Calculated properties

Within PBEsol, the band of the Hf-O stretch of O bonded to Hf and In (mixed with the In-O stretch of O bonded to Hf and In; one mode per cell) at the reacting site after the step O-H* + O-HfCl3* → (O)2HfCl2* + HCl (earlier: HfCl4 binds at O-H and loses Cl as HCl) on a-InGaZnO₄ terminated by OH at an areal density of 6.9 nm⁻² (simulation cell of 1.2 nm²) (remark: one small patch, and a learned potential made the glass; the product may have lower forms) is found to have a mean length of the bonds involved in the stretch of 1.868 Å.
The band of the C-C stretch of CH bonded to two C and two Ru (mixed with the bend of CH bonded to two C and Ru; the higher in wavenumber of 2 such; one mode per cell) at the reacting site after the step RuCp2 → C10H9Ru* + H* (RuCp2 dissociates at a C-H bond of a ring) on pristine Ru(0001) (simulation cell of 1.0 nm²) was studied in r2SCAN+rVV10 (remark: the product may have lower forms), where its mean length of the bonds involved in the stretch equals 1.499 Å, its axial component of the bond's Cartesian interatomic force constant equals 15.5 eV/Å² and its portion of the band attributable to the stated motion equals 33 %.
Within PBEsol, the band of the O-H stretch of weakly hydrogen-bonded OH bonded to Si (the lower in wavenumber of 2 such; 2 modes per cell) at the reacting site before the step O-H* + HfCp(NMe2)3 → O-Hf(C5H5)(NMe2)2* + HNMe2 on α-cristobalite SiO2(101) with 4.9 single silanols per nm² (1.6 nm² cell) is found to have a mean length of the bonds involved in the stretch of 0.985 Å.
The band of the Si-H stretch of SiH bonded to three Si (the higher in wavenumber of 2 such; one mode per cell) at the reacting site after the step H2O(g) → OH* + H* (at two bonded surface atoms (bare Si and bare Si)) on otherwise H-passivated (110) surface of Si (simulation cell of 1.3 nm²) was studied in r2SCAN+rVV10 (remark: the product may have lower forms), where its mean length of the bonds involved in the stretch equals 1.496 Å and its axial component of the bond's Cartesian interatomic force constant equals 15.8 eV/Å².
Within PBEsol, the band of the symmetric C-H stretch of CH3 bonded to O (2 modes per cell) at the reacting site after the step N-H* + Si(nPr)(OMe)3 → N-Si(nPr)(OMe)2* + MeOH on β-Si₃N₄(0001) with 6.0 NH₂/nm² and 6.0 NH/nm² (simulation cell of 1.5 nm²) (remark: the product may have lower forms) is found to have a mean length of the bonds involved in the stretch of 1.107 Å.
The band of the symmetric C-H stretch of CH3 bonded to C (one mode per cell) at the reacting site after the step ZnEt2 → ZnEt* + Et* on bare Mo(110) (1.1 nm² cell) was studied in r2SCAN+rVV10 (remark: the product may have lower forms), where its mean length of the bonds involved in the stretch equals 1.098 Å and its axial component of the bond's Cartesian interatomic force constant equals 28.3 eV/Å².
The band of the C-H stretch of CH2 bonded to Al and C (the higher in wavenumber of 2 such; one mode per cell) at the reacting site after the step O-H* + AlEt3 → O-AlEt2* + C2H6 on HfO₂(1̄11) (monoclinic, hydroxylated, terminal OH 2.3/nm², bridging OH 2.3/nm²) (simulation cell of 1.3 nm²) was studied in PBEsol (remark: the product may have lower forms), where its mean length of the bonds involved in the stretch equals 1.110 Å.
The band of the antisymmetric Hf-N stretch of N bonded to two C and Hf (mixed with the N-C stretch of CH2 bonded to C and N; rock of CH3 bonded to N; one mode per cell) at the reacting site after the step O-H* + Hf(NEtMe)4 → O-Hf(NEtMe)3* + HNEtMe on Ge(100)-2×1 saturated with one OH and one H per dimer (OH groups aligned on one side of the row) (simulation cell of 1.3 nm²) was studied in PBEsol (remark: the product may have lower forms), where its mean length of the bonds involved in the stretch equals 2.052 Å.